First-principles data

1. L12 Ni3Sn (Pm-3m), +2.4% uniaxial strain along [001]: HSEsol (remark: doubtful: the average over energy may be far from the value at the Fermi level itself, and can even change the other way) density of states N(E) averaged over approximately E_F ± 0.2 eV 0.332 states/eV per atom